{"compound": "NbFeIrAl", "space_group": "F-43m, #216", "system": "neutral vacant Ir site (VIr), 32-atom supercell", "method": "LDA", "density of states within about 0.4 eV of the Fermi level [states/eV per atom]": 0.631, "spin polarisation near the Fermi level [%]": 42.49, "net spin moment of the cell [μB]": 4.521, "largest spin moment on one atom [μB]": 1.218}
{"compound": "columbite TiO2", "system": "substitutional As on the O site (AsO), 1/32 substitution", "method": "DD-RSH-CAM", "calculated gap between filled and empty levels [eV]": 2.004, "net spin moment of the cell [μB]": 1, "largest spin moment on one atom [μB]": 0.598}
{"compound": "Cs2As2P", "space_group": "Fmmm", "method": "PET-OMat-S (machine-learned potential)", "bulk modulus [GPa]": 13}
{"compound": "BaMnPtO6", "space_group": "P312, #149", "method": "TASK", "net moment [μB/atom]": 0.11}